First-principles data

| compound | space group | method | volume [Å^3/atom] |
|---|---|---|---|
| PbSn4S5 | I4/mmm | PBEsol | 24.0 |